Computed values

Q: What does WC give for rhombohedral sodium silver indium chloride NaAg₂InCl₆ (space group R3, #146)?
A: The electron effective mass is 0.41 m_e.